Calculated properties

Q: What does r²SCAN+SOC give for AgIn5 in P4/mmm?
A: The D(E) averaged from about 0.2 eV below to about 0.2 eV above EF is 0.407 states/eV per atom.

Task: estimate the r²SCAN result for β1-Cu₃Al in Fm3̄m (+1.5% uniaxial strain along [111], other dimensions held).
Answer: average distance from each atom to its closest neighbor 2.508 Å, minimum first-shell distance around Cu 2.508 Å and longest Cu–neighbour distance in the first coordination sphere 2.542 Å

Q: What does GW (G0W0@HSE06) give for monoclinic Al1 Ca1 N3 Si1 in P2₁?
A: The theoretical Eg^dir is 5.728 eV.
Measurements on Al1 Ca1 N3 Si1 (Cmc21) find an optical gap of 5.3 eV (powder, absorption edge, approximate, diffuse reflection).

Task: estimate the GGA-PBEsol result for TaMo2Mn in Immm.
Answer: minimum optical phonon frequency ω_min at the Γ point (imaginary modes negative) 150.3 cm-1

Task: estimate the GGA-PBEsol result for In3SbSe2 in I4/mmm (remark: without LO-TO splitting).
Answer: highest Γ-point phonon frequency 153 cm-1

Task: estimate the PET-OMat-S (machine-learned potential) result for tetragonal Ba4 Cd1 in I4/m.
Answer: elastic stiffness coefficient c44 7.57 GPa, Hill-averaged Poisson ratio 0.258, longitudinal acoustic velocity (polycrystalline average) 2.182 km s⁻¹, aggregate shear-wave velocity VS 1.247 km s⁻¹ and elastic-constant Debye temperature TD 109.5 K

Q: What does r²SCAN give for tetragonal Al1 Nb1 Pd2 in P4/mmm?
A: The D(E) averaged from about 0.2 eV below to about 0.2 eV above EF is 0.570 states/eV per atom, the avg. Fermi velocity vF is 4.896 10⁵ m/s, the isotropically averaged Drude plasma energy is 5.866 eV, the in-plane Drude plasma frequency is 6.316 eV, the ωp ∥ c is 4.844 eV and the ⟨ρλ⟩ (orientational average) is 9.246 10⁻¹⁶ Ω m².

Q: What does DFT-LDA give for cubic Ir1 P1 Se1 in P2₁3?
A: The average electron effective mass is 0.52 m_e.

Task: estimate the GGA-PBEsol result for Na2BF5 in I41/amd.
Answer: ΔEf -2.88 eV per atom

Q: What does GGA-PBEsol give for Ba3STe2 in I4/mmm?
A: The volume is 38.6 A^3/atom.

Q: What does PET-MAD-S 1.6 (machine-learned potential) give for tetragonal ordered W₀.₆₂₅Mo₀.₃₇₅ in P4̄m2?
A: The elastic stiffness coefficient c44 is 68.76 GPa, the Hill-averaged Poisson ratio is 0.323, the longitudinal acoustic velocity (polycrystalline average) is 4.731 km s⁻¹, the aggregate shear-wave velocity VS is 2.417 km s⁻¹ and the elastic-constant Debye temperature TD is 319.6 K.

Q: What does DFT-LDA give for trigonal As1 Cl1 Se1 in P3m1?
A: The ΔEf is -0.48 eV per atom.